Calculated properties

1. amorphous InGaZnO4 of low density (4.75 g/cm³), O atom (bonded to 2 In and 1 Ga; 3.33 Å from the defect) at interstitial H (charge -1; as a hydroxyl; nearest metals Zn at 2.5 Å, In at 2.8 Å, Ga at 2.9 Å, In at 2.9 Å and Ga at 3.5 Å): r2SCAN (remark: such values missed their lab check; a learned potential made the glass; it may ionize in a larger cell; metals trap two of the electrons, and in HSE06 such forms are almost never as stable as charge +1; includes a lasting rearrangement of the glass) electric quadrupole coupling constant C_Q of the O-17 nucleus 5.14 MHz, electric field gradient asymmetry parameter 0.38